Relaxed structures from a DFT study of the reaction H2 → H* + H* (dissociative adsorption) on bare α-quartz SiO2(0001), closed by siloxane bridges

They can include metastable forms, forms that only their symmetry keeps from distorting, and reference structures, such as a clean host or a free molecule. Many lattices were held, and may come from another functional. Learned potentials proposed many of the starting structures, and made any amorphous part.

A slab (16 H, 77 O and 35 Si atoms), relaxed in r2SCAN+rVV10 with the first 56 atoms held:
128
Lattice="12.8783 0 0 -6.4392 11.153 0 0 0 22.5" pbc="T T F"
O 4.898 0.035 6
H 0.004 0.703 6.009
O 0.299 1.628 6
H 8.283 2.296 6.009
O 8.578 3.222 6
H 3.683 3.89 6.009
O 3.978 4.815 6
H -0.916 5.483 6.009
O -0.621 6.408 6
H 7.363 7.076 6.009
O 7.658 8.001 6
H 2.764 8.669 6.009
O 3.058 9.595 6
H -1.836 10.263 6.009
H 6.634 0.006 6.192
H 2.035 1.599 6.192
H 10.314 3.192 6.192
H 5.714 4.786 6.192
H 1.115 6.379 6.192
H -3.484 7.972 6.192
H 4.794 9.565 6.192
O 7.541 0.274 6.441
O 2.942 1.867 6.441
O -1.658 3.46 6.441
O 6.621 5.054 6.441
O 2.022 6.647 6.441
O -2.578 8.24 6.441
O 5.701 9.833 6.441
Si 4.106 0.968 7.098
Si -0.493 2.562 7.098
Si 7.786 4.155 7.098
Si 3.186 5.748 7.098
Si -1.413 7.342 7.098
Si 6.866 8.935 7.098
Si 2.267 10.528 7.098
O 9.677 0.514 7.697
O 5.077 2.107 7.697
O 0.478 3.7 7.697
O 8.757 5.293 7.697
O 4.157 6.887 7.697
O -0.442 8.48 7.697
O -5.042 10.073 7.697
O -0.869 1.538 8.291
O 7.41 3.131 8.291
O 2.81 4.724 8.291
O -1.789 6.317 8.291
O 6.49 7.911 8.291
O 1.891 9.504 8.291
O -2.709 11.097 8.291
Si 10.744 0.739 8.89
Si 6.144 2.333 8.89
Si 1.545 3.926 8.89
Si -3.054 5.519 8.89
Si 5.224 7.113 8.89
Si 0.625 8.706 8.89
Si -3.974 10.299 8.89
O 6.545 0.879 9.453
O 1.946 2.472 9.454
O 10.224 4.063 9.451
O 5.624 5.658 9.453
O 1.025 7.251 9.453
O -3.574 8.844 9.451
O 4.706 10.437 9.452
O 10.154 1.571 10.136
O 5.555 3.166 10.136
O 0.953 4.759 10.135
O -3.642 6.352 10.137
O 4.635 7.946 10.136
O 0.036 9.539 10.136
O -4.562 11.132 10.137
Si 1.864 1.482 10.718
Si 10.141 3.074 10.715
Si 5.542 4.669 10.718
Si 0.941 6.261 10.716
Si -3.656 7.855 10.716
Si 4.622 9.449 10.717
Si 0.023 11.042 10.717
O 7.707 0.247 11.686
O 0.549 1.587 11.666
O 3.107 1.842 11.687
O 8.827 3.181 11.664
O -1.493 3.433 11.684
O 4.228 4.774 11.667
O 6.786 5.028 11.686
O -0.373 6.369 11.664
O 2.185 6.617 11.686
O 7.908 7.961 11.663
O -2.412 8.215 11.685
O 3.308 9.555 11.665
O 5.866 9.809 11.687
O -1.291 11.149 11.665
Si 7.831 0.321 13.302
Si 0.506 1.435 13.292
Si 3.231 1.915 13.303
Si 8.785 3.029 13.289
Si -1.369 3.508 13.3
Si 4.186 4.622 13.292
Si 6.912 5.101 13.302
Si -0.415 6.216 13.29
Si 2.31 6.693 13.301
Si 7.867 7.808 13.289
Si -2.288 8.289 13.301
Si 3.266 9.401 13.291
Si 5.99 9.88 13.303
Si -1.333 10.996 13.291
O 8.864 1.477 13.706
O 4.264 3.071 13.709
O -0.336 4.664 13.704
O 7.945 6.257 13.706
O 3.343 7.849 13.703
O -1.255 9.444 13.706
O -5.857 11.036 13.709
O 6.518 8.461 13.849
O 3.759 0.497 13.852
O 6.377 0.603 13.932
O -0.841 2.091 13.851
O 1.777 2.194 13.933
O 7.438 3.684 13.852
O 10.056 3.789 13.93
O 2.839 5.277 13.854
O 5.457 5.383 13.932
O -1.762 6.871 13.851
O 0.856 6.975 13.931
O -3.742 8.569 13.931
O 1.918 10.057 13.852
O 4.536 10.158 13.934
H 4.974 7.445 16.049
H 4.911 7.545 16.784

A slab (16 H, 77 O and 35 Si atoms), relaxed in r2SCAN+rVV10 with the first 56 atoms held:
128
Lattice="12.8783 0 0 -6.4392 11.153 0 0 0 22.5" pbc="T T F"
O 4.898 0.035 6
H 0.004 0.703 6.009
O 0.299 1.628 6
H 8.283 2.296 6.009
O 8.578 3.221 6
H 3.683 3.89 6.009
O 3.978 4.815 6
H -0.916 5.483 6.009
O -0.621 6.408 6
H 7.363 7.076 6.009
O 7.658 8.001 6
H 2.764 8.669 6.009
O 3.058 9.595 6
H -1.836 10.263 6.009
H 6.634 0.006 6.192
H 2.035 1.599 6.192
H 10.314 3.192 6.192
H 5.714 4.786 6.192
H 1.115 6.379 6.192
H -3.484 7.972 6.192
H 4.794 9.565 6.192
O 7.541 0.274 6.441
O 2.942 1.867 6.441
O -1.658 3.46 6.441
O 6.621 5.053 6.441
O 2.022 6.647 6.441
O -2.578 8.24 6.441
O 5.701 9.833 6.441
Si 4.106 0.968 7.098
Si -0.493 2.562 7.098
Si 7.786 4.155 7.098
Si 3.187 5.748 7.098
Si -1.413 7.341 7.098
Si 6.866 8.935 7.098
Si 2.267 10.528 7.098
O 9.677 0.513 7.697
O 5.077 2.107 7.697
O 0.478 3.7 7.697
O 8.757 5.293 7.697
O 4.157 6.887 7.697
O -0.442 8.48 7.697
O -5.042 10.073 7.697
O -0.869 1.538 8.291
O 7.41 3.131 8.291
O 2.81 4.724 8.291
O -1.789 6.317 8.291
O 6.49 7.911 8.291
O 1.891 9.504 8.291
O -2.709 11.097 8.291
Si 10.744 0.739 8.89
Si 6.144 2.333 8.89
Si 1.545 3.926 8.89
Si -3.054 5.519 8.89
Si 5.225 7.113 8.89
Si 0.625 8.706 8.89
Si -3.974 10.299 8.89
O -3.483 8.862 9.409
O 6.588 0.89 9.454
O 1.938 2.468 9.457
O 10.212 4.067 9.461
O 5.484 5.642 9.489
O 1.025 7.254 9.463
O 4.712 10.451 9.483
O 10.159 1.573 10.132
O 5.549 3.163 10.144
O 0.935 4.747 10.124
O -3.626 6.386 10.121
O 4.636 7.962 10.127
O 0.057 9.551 10.139
O -4.57 11.123 10.138
Si 1.844 1.475 10.719
Si 10.139 3.069 10.719
Si 5.67 4.655 10.749
Si 0.964 6.244 10.71
Si -3.574 7.892 10.681
Si 4.622 9.448 10.736
Si 0.053 11.055 10.718
O 7.109 5.075 11.356
O 5.157 0.041 11.63
O 2.262 6.532 11.636
O -2.309 8.167 11.649
O 8.002 8.161 11.612
O 7.717 0.24 11.726
O 0.521 1.57 11.66
O 3.078 1.847 11.698
O 8.827 3.12 11.661
O -1.506 3.453 11.692
O -0.321 6.342 11.689
O 3.313 9.549 11.696
O 5.86 9.764 11.726
O 4.658 4.734 12.029
Si 7.172 5.389 12.951
H 6.034 6.253 13.19
Si 8.061 7.93 13.229
Si -1.323 10.988 13.249
Si 7.815 0.34 13.346
Si 0.464 1.423 13.287
Si 3.194 1.826 13.317
Si 8.708 3.102 13.285
Si -1.412 3.503 13.311
Si -0.365 6.178 13.312
Si 2.373 6.598 13.251
Si -2.152 8.296 13.259
Si 3.277 9.364 13.318
Si 6.026 9.827 13.335
O 8.384 6.353 13.429
Si 4.285 4.474 13.612
O -1.085 9.435 13.603
O 7.387 3.941 13.673
O -0.355 4.63 13.74
O 3.367 7.788 13.683
O -5.879 11.033 13.722
O 3.706 0.37 13.789
O 8.725 1.578 13.798
O -0.893 2.071 13.839
O 4.268 2.89 13.822
O 2.846 5.17 13.804
O 6.344 0.611 13.943
O 1.746 2.15 13.942
O 10.012 3.81 13.928
O -1.672 6.898 13.884
O 0.939 6.906 13.914
O 6.692 8.459 13.882
O -3.578 8.713 13.889
O 1.974 10.097 13.899
O 4.577 10.036 14
O 5.195 4.991 14.856
H 5.076 5.911 15.112

A slab (16 H, 77 O and 35 Si atoms), relaxed in r2SCAN+rVV10 with the first 56 atoms held:
128
Lattice="12.8783 0 0 -6.4392 11.153 0 0 0 22.5" pbc="T T F"
O 4.898 0.035 6
H 0.004 0.703 6.009
O 0.299 1.628 6
H 8.283 2.296 6.009
O 8.578 3.222 6
H 3.683 3.89 6.009
O 3.978 4.815 6
H -0.916 5.483 6.009
O -0.621 6.408 6
H 7.363 7.076 6.009
O 7.658 8.001 6
H 2.764 8.669 6.009
O 3.058 9.595 6
H -1.836 10.263 6.009
H 6.634 0.006 6.192
H 2.035 1.599 6.192
H 10.314 3.192 6.192
H 5.714 4.786 6.192
H 1.115 6.379 6.192
H -3.484 7.972 6.192
H 4.794 9.565 6.192
O 7.541 0.274 6.441
O 2.942 1.867 6.441
O -1.658 3.46 6.441
O 6.621 5.054 6.441
O 2.022 6.647 6.441
O -2.578 8.24 6.441
O 5.701 9.833 6.441
Si 4.106 0.968 7.098
Si -0.493 2.562 7.098
Si 7.786 4.155 7.098
Si 3.186 5.748 7.098
Si -1.413 7.342 7.098
Si 6.866 8.935 7.098
Si 2.267 10.528 7.098
O 9.677 0.514 7.697
O 5.077 2.107 7.697
O 0.478 3.7 7.697
O 8.757 5.293 7.697
O 4.157 6.887 7.697
O -0.442 8.48 7.697
O -5.042 10.073 7.697
O -0.869 1.538 8.291
O 7.41 3.131 8.291
O 2.81 4.724 8.291
O -1.789 6.317 8.291
O 6.49 7.911 8.291
O 1.891 9.504 8.291
O -2.709 11.097 8.291
Si 10.744 0.739 8.89
Si 6.144 2.333 8.89
Si 1.545 3.926 8.89
Si -3.054 5.519 8.89
Si 5.224 7.113 8.89
Si 0.625 8.706 8.89
Si -3.974 10.299 8.89
O 6.587 0.89 9.45
O -3.471 8.868 9.415
O 1.936 2.466 9.451
O 10.209 4.066 9.46
O 5.478 5.645 9.501
O 1.04 7.264 9.482
O 4.72 10.453 9.477
O 10.159 1.573 10.134
O 5.556 3.163 10.148
O 0.935 4.75 10.123
O -3.628 6.389 10.119
O 4.623 7.965 10.12
O 0.055 9.555 10.137
O -4.589 11.118 10.13
Si 1.828 1.47 10.708
Si 10.137 3.07 10.719
Si 0.988 6.241 10.722
Si -3.563 7.893 10.684
Si 4.618 9.45 10.73
Si 0.05 11.058 10.716
Si 5.673 4.654 10.756
O 7.111 5.088 11.36
O 5.152 0.041 11.625
O 0.504 1.577 11.646
O 8.019 8.178 11.617
O 7.708 0.258 11.727
O 3.065 1.824 11.687
O 8.824 3.127 11.663
O -1.511 3.463 11.691
O -0.293 6.348 11.706
O 2.291 6.488 11.654
O -2.295 8.148 11.653
O 3.306 9.575 11.683
O 5.86 9.749 11.718
O 4.681 4.706 12.051
Si 7.168 5.418 12.95
H 6.02 6.254 13.234
Si 8.076 7.947 13.235
Si -1.33 10.979 13.243
Si 7.804 0.353 13.347
Si 0.45 1.423 13.272
Si 3.176 1.795 13.303
Si 8.713 3.117 13.284
Si -1.409 3.508 13.309
Si -0.33 6.173 13.327
Si 2.42 6.593 13.271
Si -2.13 8.283 13.262
Si 3.277 9.387 13.307
Si 6.027 9.826 13.327
O 8.391 6.365 13.422
Si 4.325 4.436 13.639
O -1.065 9.43 13.591
O 7.396 3.967 13.687
O -0.34 4.621 13.742
O 3.379 7.818 13.661
O -5.876 11.035 13.7
O 3.688 0.339 13.776
O 8.703 1.598 13.809
O -0.905 2.068 13.83
O 4.259 2.844 13.81
O 6.328 0.617 13.943
O 1.735 2.147 13.928
O 10.016 3.82 13.93
O 2.929 5.194 13.858
O -1.639 6.894 13.897
O 0.978 6.879 13.933
O 6.708 8.473 13.884
O -3.551 8.708 13.898
O 1.975 10.117 13.896
O 4.579 10.064 13.983
O 5.23 4.927 14.895
H 5.854 4.274 15.225

A slab (16 H, 77 O and 35 Si atoms), relaxed in r2SCAN+rVV10 with the first 56 atoms held:
128
Lattice="12.8783 0 0 -6.4392 11.153 0 0 0 22.5" pbc="T T F"
O 4.898 0.035 6
H 0.004 0.703 6.009
O 0.299 1.628 6
H 8.283 2.296 6.009
O 8.578 3.221 6
H 3.683 3.89 6.009
O 3.978 4.815 6
H -0.916 5.483 6.009
O -0.621 6.408 6
H 7.363 7.076 6.009
O 7.658 8.001 6
H 2.764 8.669 6.009
O 3.058 9.595 6
H -1.836 10.263 6.009
H 6.634 0.006 6.192
H 2.035 1.599 6.192
H 10.314 3.192 6.192
H 5.714 4.786 6.192
H 1.115 6.379 6.192
H -3.484 7.972 6.192
H 4.794 9.565 6.192
O 7.541 0.274 6.441
O 2.942 1.867 6.441
O -1.658 3.46 6.441
O 6.621 5.053 6.441
O 2.022 6.647 6.441
O -2.578 8.24 6.441
O 5.701 9.833 6.441
Si 4.106 0.968 7.098
Si -0.493 2.562 7.098
Si 7.786 4.155 7.098
Si 3.187 5.748 7.098
Si -1.413 7.341 7.098
Si 6.866 8.935 7.098
Si 2.267 10.528 7.098
O 9.677 0.513 7.697
O 5.077 2.107 7.697
O 0.478 3.7 7.697
O 8.757 5.293 7.697
O 4.157 6.887 7.697
O -0.442 8.48 7.697
O -5.042 10.073 7.697
O -0.869 1.538 8.291
O 7.41 3.131 8.291
O 2.81 4.724 8.291
O -1.789 6.317 8.291
O 6.49 7.911 8.291
O 1.891 9.504 8.291
O -2.709 11.097 8.291
Si 10.744 0.739 8.89
Si 6.144 2.333 8.89
Si 1.545 3.926 8.89
Si -3.054 5.519 8.89
Si 5.225 7.113 8.89
Si 0.625 8.706 8.89
Si -3.974 10.299 8.89
O 10.194 4.051 9.413
O 4.716 10.437 9.442
O 6.548 0.881 9.452
O 1.945 2.472 9.463
O 5.64 5.664 9.455
O 0.979 7.248 9.487
O -3.544 8.86 9.466
O 10.153 1.574 10.136
O 5.543 3.165 10.129
O 0.975 4.75 10.144
O -3.631 6.359 10.135
O 4.627 7.945 10.13
O 0.058 9.553 10.14
O -4.58 11.135 10.136
Si 1.884 1.478 10.723
Si 10.262 3.089 10.704
Si 5.568 4.666 10.713
Si 0.939 6.245 10.749
Si -3.614 7.857 10.722
Si 4.631 9.448 10.706
Si 0.05 11.054 10.724
H -0.473 2.937 11.358
O -1.285 3.439 11.521
O 5.182 -0.001 11.683
O 7.738 0.29 11.678
O 0.562 1.654 11.685
O 3.121 1.81 11.7
O 4.263 4.792 11.669
O 6.835 4.979 11.665
O -0.348 6.253 11.736
O 2.2 6.621 11.689
O 7.95 7.987 11.663
O -2.358 8.181 11.69
O 3.325 9.571 11.659
O 5.889 9.795 11.662
O 9.077 3.313 11.779
Si 7.884 0.363 13.294
Si 0.511 1.474 13.329
Si 3.265 1.907 13.316
Si 4.238 4.629 13.293
Si 6.988 5.068 13.28
Si 2.335 6.7 13.305
Si 7.913 7.813 13.285
Si -2.232 8.269 13.309
Si 3.294 9.419 13.284
Si 6.03 9.882 13.275
Si -1.284 10.996 13.309
Si 8.968 3.061 13.377
Si -0.393 6.134 13.363
O -5.815 11.053 13.642
O 8.956 1.481 13.699
O 4.292 3.072 13.697
O 7.992 6.256 13.673
O 3.359 7.868 13.701
O -1.21 9.44 13.711
O 7.556 3.679 13.845
O 6.569 8.479 13.847
O 1.955 10.088 13.844
O 3.806 0.5 13.876
O 6.426 0.62 13.935
O 1.81 2.205 13.947
O -0.289 4.64 13.93
O 2.901 5.298 13.863
O 5.535 5.347 13.924
O -1.728 6.854 13.888
O 0.882 6.954 13.942
O -3.69 8.564 13.929
O 4.58 10.165 13.915
O -0.811 2.063 13.989
O 10.115 3.777 14.237
Si -1.22 3.509 14.613
H -1.039 3.506 16.064
